Computed values

vdW-DF2 run on hexafluoroacetylacetone (enol) adsorbed on W(110), with half a layer of O in threefold hollows (2×1), intact molecule, surface coverage 0.88 nm^-2 finished: shortest O-W bond length between adsorbate and surface = 2.18 angstrom